* Hf₂ZrTi₃N₆ in No. 12, at 3 gigapascals: PBEsol+DMFT largest persistent d-electron local moment in the paramagnet 0.105 Bohr magnetons, largest instantaneous d-shell moment m_inst 1.438 Bohr magnetons, mass enhancement m*/m 1.148
* FeNiO3 in R-3: PBEsol+DMFT largest persistent d-electron local moment in the paramagnet 3.925 Bohr magnetons, largest instantaneous d-shell moment m_inst 4.058 Bohr magnetons